First-principles data

Within HSE06+D3(BJ)//r²SCAN+rVV10, a single C adatom on monolayer MoTe2 (remark: not checked against measurements; the adatom is metastable, as it's lower once it enters or rearranges the surface) is found to have an adsorption energy from the free atom (negative if bound) of -3.224 eV. Within PBEsol, Co single adatom on graphene, 3% biaxial stretch (remark: the same calculation in r2SCAN+rVV10 missed its lab check on metal adatoms) is found to have an adsorption energy from the free atom (negative if bound) of -2.141 eV. Within RPBE, a single Nb adatom on Au(111) (remark: the same calculation in r2SCAN+rVV10 missed its lab check on metal adatoms; the adatom is metastable, as it's lower once it enters or rearranges the surface) is found to have an adsorption energy from the free atom (negative if bound) of -3.146 eV. a single Co atom adsorbed on the Al(111) surface at a biaxial tensile strain of 3% was studied in RPBE (remark: the same calculation in r2SCAN+rVV10 missed its lab check on metal adatoms; the adatom is metastable, as it's lower once it enters or rearranges the surface; it's partly embedded in the top layer), where its adsorption energy from the free atom (negative if bound) equals -3.619 eV. a single Hf adatom on clean NiAl(110) was studied in RPBE (remark: the same calculation in r2SCAN+rVV10 missed its lab check on metal adatoms), where its adsorption energy from the free atom (negative if bound) equals -4.314 eV. Within RPBE, an individual Co adatom on Pt(111) in the presence of 0.25 ML of coadsorbed S (remark: the same calculation in r2SCAN+rVV10 missed its lab check on metal adatoms; the added element's arrangement is assumed) is found to have an adsorption energy from the free atom (negative if bound) of -2.792 eV. an isolated Ni adatom on Mo(110) under 3% biaxial compressive strain was studied in r²SCAN+rVV10 (remark: this method missed its lab check on metal adatoms), where its adsorption energy from the free atom (negative if bound) equals -4.482 eV. Within PBEsol, an isolated Al adatom on Ag(111) under 3% biaxial compressive strain (remark: the same calculation in r2SCAN+rVV10 missed its lab check on metal adatoms) is found to have an adsorption energy from the free atom (negative if bound) of -2.779 eV. Within PBEsol, an isolated Ti adatom on Rh(111) under 1.5% biaxial compressive strain (remark: the same calculation in r2SCAN+rVV10 missed its lab check on metal adatoms) is found to have an adsorption energy from the free atom (negative if bound) of -6.990 eV. Within RPBE, Si_1 on Fe(100) (remark: not checked against measurements) is found to have an adsorption energy from the free atom (negative if bound) of -5.227 eV. a single V adatom on bare Si(100), with buckled dimers (p(2×2)) was studied in rev-vdW-DF2 (remark: the same calculation in r2SCAN+rVV10 missed its lab check on metal adatoms; the adatom is metastable, as it's lower once it enters or rearranges the surface; it lies within the top layers, so is no ordinary adatom; functionals disagree on its spin), where its adsorption energy from the free atom (negative if bound) equals -4.758 eV. an adsorbed Fe monomer on the clean (0001) surface of beta-Si$_3$N$_4$ was studied in PBEsol (remark: the same calculation in r2SCAN+rVV10 missed its lab check on metal adatoms; the surface is metastable, as it has a lower form), where its adsorption energy from the free atom (negative if bound) equals -5.148 eV.